extra Zn atom in amorphous sp²-bonded BN, mean over the most stable site of each cell; DD-PBE0 on r2SCAN geometries (remark: not checked against measurements; the glass is a bond-switching model); transition level above valence band (+2/0) 1.53 eV
adsorbed cyclo[CCCHCHCHCH] on the Ru/Si-terminated CsCl-type RuSi(110) surface; rev-vdW-DF2 (remark: this method missed its lab check); formation energy (against CH4(g) and H2(g)) 6.98 eV